Simulation summary

[HSE06 on r2SCAN geometries] In-Ga-Zn oxide (amorphous, 3:1:2 metal atomic ratio), O atom (bonded to 3 In and 1 Ga; 3.73 Å from the defect) at interstitial H (charge -1; as H on metal; nearest metals Ga at 1.6 Å, In at 2.2 Å, Zn at 3.2 Å, Zn at 3.3 Å and Zn at 3.3 Å) (remark: such values missed their lab check; a learned potential made the glass; usually not the lowest form at this charge): ¹⁷O NMR quadrupolar coupling parameter C_Q = 3.85 MHz
[r2SCAN with semicore states] low-density a-InGaZnO4 (ρ = 5.24 g/cm³), O atom (bonded to 1 In, 1 Ga and 1 Zn at 1.81 to 2.10 Å), pristine structure from quench run 1 (remark: such values missed their lab check; a learned potential made the glass): ¹⁷O NMR quadrupolar coupling parameter C_Q = 5.22 MHz